According to PBEsol + harmonic transition-state theory on rescaled r²SCAN geometries and vibrations, B migration by the interstitial mechanism in Nb (Im-3m) (remark: the same calculation in r2SCAN missed its lab check on diffusivities) has a log₁₀[D(100 °C)/(m² s⁻¹)] of -18.5, a log₁₀[D(400 °C)/(m² s⁻¹)] of -13.2, a log₁₀[D(800 °C)/(m² s⁻¹)] of -10.7, an Arrhenius activation energy Ea of diffusion at 400 °C of 0.88 eV and a log10 of the diffusion pre-exponential factor D0 (m²/s) at 400 °C of -6.6.